Simulation summary

Crystal & Symmetry & System & Functional & Adsorption energy of CH3 by RPBE [eV] \\
\hline
cubic Pt2Al3Si & Pn-3m & (111) facet & RPBE & 0.14 \\